C₂GeSi in P6̄m2, ε_biax = -2.25% in the (101̄0) plane
functional: GLLB-SC
calculated direct gap E_g,dir: 3.375 eV

CCs₄PbTe in R3m
functional: GGA-PBE
ρ: 3.562 g/cc
mean nearest-neighbor separation: 3.258 Å
a: 6.201 Å
lattice constant c: 36.90 Å
average Cs-site bond length (first coordination sphere): 3.838 Å

CaZn₂ in P6/mmm
functional: LDA
V/N: 19.9 Å³/atom

thallium gallium telluride (TlGaTe₂) in I4/mcm, -4.5% axial strain along [001] at fixed cross-section
functional: GGA-PBEsol
energy relative to the unstrained structure: 14.56 meV/atom
longitudinal stress in uniaxial tension (+) or compression (−): -3.613 GPa

InGa2Sb2As in P3m1, +0.5% biaxial strain in the (11-20) plane
functional: GGA-PBE
calculated band gap: 0.00 eV

Sn5Ge11 in Pm, +1.6% biaxial strain in the (001) plane
functional: GFN1-xTB (tight binding)
energy relative to the unstrained structure: 4.016 meV/atom
avg. in-plane stress (+ = tension): 1.484 GPa

GePb2O6 in C2
functional: GGA-PBEsol
remark: doubtful: the gap is so narrow that the bands may be inverted
electron band mass: 0.18 m₀

Ag₃AlCu₃Sn in Pm, ε_biax = +3.6% in the (001) plane
functional: r²SCAN
electronic density of states near the Fermi level (within about 0.2 eV): 0.276 states/eV per atom